Simulation summary

Crystal & Space group & System & Method & Remark & Result \\
\hline
Al₃Sc & Pm-3m & F atoms randomly occupying interstitial sites, 5.8 per 100 lattice sites & DFT (PBEsol) & the interstitials may not be on their most stable site & typical nearest-neighbour F–F separation 4.38 angstrom; typical interatomic distance from fluorine to the closest scandium atom 2.34 angstrom; typical interatomic distance from fluorine to the closest aluminum atom 1.86 angstrom; typical nearest-neighbour Sc–Sc separation 4.07 angstrom; typical interatomic distance from scandium to the closest aluminum atom 2.80 angstrom; typical nearest-neighbour Al–Al separation 2.79 angstrom \\
WC & P-6m2 & randomly placed F atoms on C sites, 11.8 per 100 lattice sites, or 24% of the C sites & DFT (PBEsol) & many defects may have changed form on relaxing & typical nearest-neighbour F–F separation 2.34 angstrom; typical interatomic distance from fluorine to the closest carbon atom 2.66 angstrom; typical interatomic distance from fluorine to the closest tungsten atom 2.10 angstrom; typical nearest-neighbour C–C separation 2.86 angstrom; typical interatomic distance from carbon to the closest tungsten atom 2.14 angstrom; typical nearest-neighbour W–W separation 2.76 angstrom \\